Calculated properties

* TiZrPb2O6 (P4/mmm, tetragonal): HSE calculated band gap 3.32 eV
* LiInBr2 (P4/mmm): AM05 hole mass (harmonic mean over directions) 0.764 m_e
* MnPd (R-3m): GGA-PBE (remark: not the ground state) net magnetic moment 2.11 μB/atom
* Al6ZnPd (Pmmm, orthorhombic), uniaxially strained by -1% along [100]: GGA-PBEsol volume 15.4 Å³/atom
* AlGa2In2As5 (Cm, monoclinic), uniaxially strained by +0.5% along [001]: GLLB-SC calculated smallest direct gap 0.708 eV
* Ni2TiSb (P6_3/mmc, hexagonal): r²SCAN (remark: doubtful: it includes the strain energy of another functional's geometry) formation energy -0.43 eV/atom
* CoAg5O4 (Pmn2_1, orthorhombic): PBE+U largest spin moment on one atom 2.910 μB
* Al2GaN3 (P3m1, trigonal), biaxially strained by +2% in the (11-20) plane: GGA-PBEsol energy relative to the unstrained cell 11.32 meV/atom, mean in-plane stress, positive in tension 8.362 GPa
* Ca3Ag3PBi2 (P-6, hexagonal): PET-OMat-S (machine-learned potential) lowest optical phonon at the zone centre (negative if imaginary) 47.99 cm⁻¹
* GeSiO4 (P321, trigonal): revPBE+D3(BJ) calculated smallest direct gap 3.817 eV
* Al3GaN4 (P-43m, cubic): GGA-PBEsol volume 10.8 Å³/atom
* InB2As3 (P-6m2), at 1 GPa: PBE+D3(BJ) change in volume -2.099 %
* ZnSiS3 (R3c, rhombohedral): PBE+D3 mean electron effective mass 0.16 m_e
* Al2SbCl (P-6m2): LDA density of states within about 0.2 eV of the Fermi level 0.439 states/eV per atom
* HfZn4SiO8 (I-4, tetragonal): GGA-PBEsol bulk modulus 123 GPa
* alpha-Ga2O3 (R-3c, rhombohedral), uniaxially strained by -1% along [0001]: GGA-PBEsol calculated band gap 2.78 eV; vs expt.: unstrained Ga2O3 (α, corundum, R-3c): band gap = 5.1 eV
* TaBiPb2O6 (R-3, rhombohedral), uniaxially strained by -1% along [11-20]: GGA-PBE mean electron effective mass 0.64 m_e
* TaZr2TiSe8 (C2/m, monoclinic): r²SCAN calculated band gap 0.00 eV
* CdZn3SSe3 (R3m), -2% uniaxial strain along [1-100]: r²SCAN volume 23.2 Å³/atom
* ZrHfO4 (Pc, monoclinic), uniaxially strained by -0.5% along [001]: GGA-PBE lattice constant a 5.109 Å, lattice constant b 5.082 Å, lattice constant c 5.268 Å, density 8.102 g/cm³, mean distance to the nearest neighbour 2.073 Å, shortest distance from Hf to its first shell of neighbours 2.045 Å
* In3PAs2 (Imm2, orthorhombic): GFN1-xTB (tight binding) (remark: without LO-TO splitting) highest zone-center phonon frequency 326 cm-1
* CrRu2Al (Fm-3m), on the lattice of CrFe2Al: LDA net magnetic moment 0.13 μB/atom
* CSi13 (R3, rhombohedral): GFN1-xTB (tight binding) volume 20.0 Å³/atom
* AgBiF4 (Cmmm): HSE06@PBE calculated smallest direct gap 3.438 eV
* YGaAlN3 (Cm), Cm order with 57% unlike pairs: r2SCAN0 calculated band gap 4.62 eV
* Ge2Au2Te5 (P-3m1, trigonal), P-3m1 atomic arrangement with 14% mixed pairs: rVV10 volume 28.0 Å³/atom
* Sn2GeC2 (Imm2, orthorhombic): GGA-PBEsol (remark: doubtful: the cells may differ in a second way, such as a distortion that only some of them made, so their differences needn't come from the stated change) volume 18.0 Å³/atom
* SrRa2P2O8 (R-3m, rhombohedral): PET-MAD-S 1.6 (machine-learned potential) elastic constant C44 26.65 GPa, Poisson's ratio (Hill average) 0.353, longitudinal speed of sound in a polycrystal 4.048 km/s, transverse speed of sound in a polycrystal 1.932 km/s, elastic Debye temperature 261.1 K
* W3VS7Se (P3m1), +1% biaxial strain in the (0001) plane: PBE+D3(BJ) lattice constant a 3.199 Å, lattice constant c 24.00 Å, density 7.074 g/cm³, mean distance to the nearest neighbour 2.409 Å, shortest distance from Se to its first shell of neighbours 2.531 Å, longest distance from Se to its first shell of neighbours 2.531 Å
* khatyrkite (CuAl2), biaxially strained by +3% in the (001) plane: GGA-PBEsol lattice constant a 6.185 Å, lattice constant c 4.759 Å, density 4.287 g/cm³, mean distance to the nearest neighbour 2.538 Å, shortest distance from Al to its first shell of neighbours 2.617 Å, longest distance from Al to its first shell of neighbours 3.297 Å; vs expt.: unstrained CuAl2 (θ, I4/mcm): density = 4.36 g/cm³; unstrained CuAl2 (C16, I4/mcm): a = 6.06 Å
* AlAuCl4 (R-3m, rhombohedral): PBE+D3 formation energy -0.56 eV/atom
* HfSiO4 (Cmmm): GLLB-SC hole mass (harmonic mean over directions) 2.042 m_e